Simulation summary

[ωB97X-D3(BJ)] gaseous i-C3F7⁺, singlet, cation of: heptafluoroisopropyl radical: shortest C-F bond length = 1.233 Å, longest C-F bond length = 1.325 Å, C-C bond length = 1.571 Å
[ωB97X-D3(BJ)] gaseous CF3CHFCF3, name: 1,1,1,2,3,3,3-heptafluoropropane: shortest C-F bond length = 1.338 Å, longest C-F bond length = 1.366 Å, C-C bond length = 1.537 Å, C-H bond length = 1.094 Å
[ωB97X-D3(BJ)] gaseous C3F3, name: trifluoropropargyl radical: shortest C-F bond length = 1.297 Å, longest C-F bond length = 1.316 Å, shortest C-C bond length = 1.256 Å, longest C-C bond length = 1.325 Å
[ωB97X-D3(BJ)] gaseous c-C4F6, name: hexafluorocyclobutene: shortest C-F bond length = 1.309 Å, longest C-F bond length = 1.346 Å, shortest C-C bond length = 1.334 Å, longest C-C bond length = 1.571 Å
[ωB97X-D3(BJ)] gaseous CF3CN⁺, doublet, cation of: trifluoroacetonitrile: shortest C-F bond length = 1.297 Å, longest C-F bond length = 1.313 Å, C-C distance = 1.590 Å, C-N bond length = 1.209 Å
[ωB97X-D3(BJ)] gaseous CF3OCF=CF2⁺, doublet, cation of: perfluoro(methyl vinyl ether): shortest C-F bond length = 1.270 Å, longest C-F bond length = 1.304 Å, C-C bond length = 1.414 Å, shortest C-O bond length = 1.278 Å, longest C-O bond length = 1.495 Å
[ωB97X-D3(BJ)] gaseous c-C4F8⁺, doublet, cation of: octafluorocyclobutane: shortest C-F bond length = 1.274 Å, longest C-F bond length = 1.324 Å, shortest C-C bond length = 1.563 Å, longest C-C bond length = 2.117 Å
[ωB97X-D3(BJ)] gaseous C2HF3⁺, doublet, cation of: trifluoroethylene: shortest C-F bond length = 1.262 Å, longest C-F bond length = 1.273 Å, C-H bond length = 1.088 Å, C-C distance = 1.416 Å
[ωB97X-D3(BJ)] gaseous CF3OCF=CF2, name: perfluoro(methyl vinyl ether): shortest C-F bond length = 1.313 Å, longest C-F bond length = 1.329 Å, C-C bond length = 1.322 Å, shortest C-O bond length = 1.360 Å, longest C-O bond length = 1.376 Å
[ωB97X-D3(BJ)] gaseous C5F12⁺, doublet, cation of: perfluoropentane: shortest C-F bond length = 1.300 Å, longest C-F bond length = 1.318 Å, shortest C-C bond length = 1.618 Å, longest C-C bond length = 1.688 Å
[ωB97X-D3(BJ)] gaseous c-C4H3F5, name: 1,1,2,2,3-pentafluorocyclobutane: shortest C-F bond length = 1.343 Å, longest C-F bond length = 1.365 Å, shortest C-C bond length = 1.532 Å, longest C-C bond length = 1.557 Å, shortest C-H bond length = 1.087 Å, longest C-H bond length = 1.092 Å
[ωB97X-D3(BJ)] gaseous C6F12O, name: perfluoro(2-methyl-3-pentanone): shortest C-F bond length = 1.334 Å, longest C-F bond length = 1.367 Å, shortest C-C bond length = 1.553 Å, longest C-C bond length = 1.559 Å, C-O bond length = 1.195 Å
[ωB97X-D3(BJ)] gaseous CF3CH=CF2, name: 1,1,3,3,3-pentafluoropropene: shortest C-F bond length = 1.315 Å, longest C-F bond length = 1.339 Å, shortest C-C bond length = 1.321 Å, longest C-C bond length = 1.492 Å, C-H bond length = 1.081 Å